[HSE06 with r²SCAN's spin-orbit shift] vertical YOI/ZrNBr heterostructure of monolayers: theoretical bandgap of ZrNBr = 2.58 eV, theoretical bandgap of YOI = 4.44 eV
[HSE06 with r²SCAN's spin-orbit shift] vertical WSeTe/HfSeS heterostructure of monolayers (remark: unreliable, as it has next to no gap): theoretical bandgap of HfSeS = 1.41 eV, theoretical bandgap of WSeTe = 1.49 eV
[HSE06 with r²SCAN's spin-orbit shift] vertical WSSe/HfSeS heterostructure of monolayers: theoretical bandgap of HfSeS = 1.41 eV, theoretical bandgap of WSSe = 1.90 eV
[HSE06 with r²SCAN's spin-orbit shift] vertical PtTe2/PtSeS heterostructure of monolayers (remark: unreliable, as it has next to no gap): theoretical bandgap of PtSeS = 2.11 eV, theoretical bandgap of PtTe2 = 0.646 eV
[HSE06 with r²SCAN's spin-orbit shift] vertical SnS2/MgPSe3 heterostructure of monolayers: theoretical bandgap of MgPSe3 = 3.04 eV, theoretical bandgap of SnS2 = 2.46 eV
[HSE06 with r²SCAN's spin-orbit shift] vertical Bi2Te2S/InSe heterostructure of monolayers: theoretical bandgap of InSe = 2.39 eV
[HSE06 with r²SCAN's spin-orbit shift] vertical WS2/Bi2Se3 heterostructure of monolayers: theoretical bandgap of Bi2Se3 = 0.915 eV, theoretical bandgap of WS2 = 2.04 eV
[HSE06 with r²SCAN's spin-orbit shift] vertical CdCl2/MoO3 heterostructure of monolayers: theoretical bandgap of MoO3 = 3.04 eV, theoretical bandgap of CdCl2 = 5.39 eV
[HSE06 with r²SCAN's spin-orbit shift] vertical SnS/GeSe heterostructure of monolayers: theoretical bandgap of GeSe = 1.82 eV, theoretical bandgap of SnS = 2.13 eV
[HSE06 with r²SCAN's spin-orbit shift] vertical ZrSe2/Mo0.5W0.5Se2 heterostructure of monolayers: theoretical bandgap of Mo0.5W0.5Se2 = 1.76 eV, theoretical bandgap of ZrSe2 = 1.08 eV
[HSE06 with r²SCAN's spin-orbit shift] WSe2 on HfSSe: theoretical bandgap of HfSSe = 1.41 eV, theoretical bandgap of WSe2 = 1.72 eV
[HSE06 with r²SCAN's spin-orbit shift] vertical BiITe/BiOI heterostructure of monolayers: theoretical bandgap of BiOI = 2.01 eV, theoretical bandgap of BiITe = 1.17 eV